r2SCAN on r2SCAN+rVV10 geometries run on (101) surface of α-cristobalite SiO₂ with a single-silanol density of 4.9 nm⁻², C atom (in C8H23HfN4; bonded to 3 H and C; one of 2 alike) of the adsorbed product of the step O-Hf(NEtMe)3* + Me2NNH2 → O-Hf(NEtMe)2(NHNMe2)* + HNEtMe (earlier: Hf(NEtMe)4 binds at O-H and loses NEtMe as HNEtMe), adsorbate coverage of 0.61 per nm² (remark: the product may have lower forms) finished: Bader charge of C (ground state) = 0.04 e, Bader charge of C (with the core hole, counting its charge) = -1.08 e, adsorbate's gain of Bader electrons with the core hole (which overstates the charge transfer) = 0.05, range of the initial-state C 1s shifts over the like atoms (highest less lowest) = 0.12 eV